| compound | symmetry | system | method | remark | result |
|---|---|---|---|---|---|
| GeMgNP | P3m1 | uniaxial [11$\bar{2}$0] strain of +2%, laterally clamped | GGA-PBEsol | - | hole mass (harmonic mean over directions) 0.312 m_e; energy relative to the unstrained cell 3.503 meV/atom; uniaxial stress, positive in tension 3.287 GPa |
| Ga2GeSiO7 | Cm | - | LDA | doubtful | hole mass (harmonic mean over directions) 2.001 m_e |
| CdS$_{2}$Sn | R3m | - | LDA | - | hole mass (harmonic mean over directions) 0.402 m_e; shear modulus (Hill average) 11.94 GPa; Young's modulus (Hill average) 31.82 GPa; elastic constant C11 56.07 GPa; elastic constant C12 26.70 GPa |
| K2TaNbO6 | R3m | -0.75% biaxial strain in the (0001) plane | LDA | doubtful | hole mass (harmonic mean over directions) 1.393 m_e |